First-principles data

Cu2Sr5O8 in #139; DFT-r2SCAN; bulk over shear modulus 2.23; longitudinal sound speed 5.60 km/s; transverse sound speed 2.97 km/s; mean sound speed 3.32 km/s; Debye temperature 409 K; minimum lattice thermal conductivity 1.1 W/(m K)
dwornikite (NiSO4·H2O); r2SCAN+U; bulk over shear modulus 2.02; longitudinal sound speed 5.82 km/s; transverse sound speed 3.18 km/s; mean sound speed 3.55 km/s; Debye temperature 498 K; minimum lattice thermal conductivity 1.5 W/(m K)
Al4Ga2Ba3 in #12; DFT-r2SCAN (remark: metallic, and in good metals electrons carry most of the heat); bulk over shear modulus 1.54; longitudinal sound speed 4.13 km/s; transverse sound speed 2.43 km/s; mean sound speed 2.70 km/s; Debye temperature 261 K; minimum lattice thermal conductivity 0.53 W/(m K)
HfNi4Al3 in R-3m; DFT-r2SCAN (remark: metallic, and in good metals electrons carry most of the heat); bulk over shear modulus 2.89; longitudinal sound speed 5.60 km/s; transverse sound speed 2.72 km/s; mean sound speed 3.06 km/s; Debye temperature 389 K; minimum lattice thermal conductivity 1.1 W/(m K)
Pd2La2Se in #166; r2SCAN+rVV10 (remark: metallic, and in good metals electrons carry most of the heat); bulk over shear modulus 3.16; longitudinal sound speed 3.83 km/s; transverse sound speed 1.81 km/s; mean sound speed 2.03 km/s; Debye temperature 205 K; minimum lattice thermal conductivity 0.48 W/(m K)
Zn2Cu3Ti4 in #12; DFT-r2SCAN (remark: metallic, and in good metals electrons carry most of the heat); bulk over shear modulus 2.59; longitudinal sound speed 5.37 km/s; transverse sound speed 2.71 km/s; mean sound speed 3.04 km/s; Debye temperature 372 K; minimum lattice thermal conductivity 1.0 W/(m K)
PtCa4 in #64; r2SCAN+rVV10 (remark: metallic, and in good metals electrons carry most of the heat); bulk over shear modulus 2.04; longitudinal sound speed 3.41 km/s; transverse sound speed 1.85 km/s; mean sound speed 2.07 km/s; Debye temperature 186 K; minimum lattice thermal conductivity 0.36 W/(m K)
GaIn2Nb5 in #140; DFT-r2SCAN (remark: metallic, and in good metals electrons carry most of the heat); bulk over shear modulus 1.99; longitudinal sound speed 5.52 km/s; transverse sound speed 3.03 km/s; mean sound speed 3.38 km/s; Debye temperature 381 K; minimum lattice thermal conductivity 0.92 W/(m K)
C3H16N6O2S3 in #15; r2SCAN+rVV10; bulk over shear modulus 2.32; longitudinal sound speed 4.24 km/s; transverse sound speed 2.22 km/s; mean sound speed 2.48 km/s; Debye temperature 350 K; minimum lattice thermal conductivity 1.1 W/(m K)
PbC12N4H10Br2 in #2; r2SCAN+rVV10; bulk over shear modulus 2.20; longitudinal sound speed 2.74 km/s; transverse sound speed 1.46 km/s; mean sound speed 1.63 km/s; Debye temperature 205 K; minimum lattice thermal conductivity 0.56 W/(m K)
SrCoRhSi2 in I-4m2; DFT-r2SCAN (remark: metallic, and in good metals electrons carry most of the heat); bulk over shear modulus 1.25; longitudinal sound speed 5.45 km/s; transverse sound speed 3.39 km/s; mean sound speed 3.74 km/s; Debye temperature 431 K; minimum lattice thermal conductivity 1.0 W/(m K)
Sn2Sc2Y2O in #139; DFT-r2SCAN (remark: metallic, and in good metals electrons carry most of the heat); bulk over shear modulus 1.82; longitudinal sound speed 5.17 km/s; transverse sound speed 2.91 km/s; mean sound speed 3.24 km/s; Debye temperature 343 K; minimum lattice thermal conductivity 0.78 W/(m K)
ordered In0.25Al0.75As in #215; DFT-r2SCAN; bulk over shear modulus 1.78; longitudinal sound speed 5.40 km/s; transverse sound speed 3.06 km/s; mean sound speed 3.41 km/s; Debye temperature 351 K; minimum lattice thermal conductivity 0.77 W/(m K)
Sr2Pd4SbAs3 in P-4m2; DFT-r2SCAN (remark: metallic, and in good metals electrons carry most of the heat); bulk over shear modulus 3.48; longitudinal sound speed 4.11 km/s; transverse sound speed 1.87 km/s; mean sound speed 2.11 km/s; Debye temperature 229 K; minimum lattice thermal conductivity 0.58 W/(m K)
Au5Sc4La in #123; DFT-r2SCAN (remark: metallic, and in good metals electrons carry most of the heat); bulk over shear modulus 2.83; longitudinal sound speed 3.84 km/s; transverse sound speed 1.88 km/s; mean sound speed 2.11 km/s; Debye temperature 230 K; minimum lattice thermal conductivity 0.56 W/(m K)
ZnScY in #129; DFT-r2SCAN (remark: metallic, and in good metals electrons carry most of the heat); bulk over shear modulus 1.99; longitudinal sound speed 4.68 km/s; transverse sound speed 2.57 km/s; mean sound speed 2.86 km/s; Debye temperature 296 K; minimum lattice thermal conductivity 0.66 W/(m K)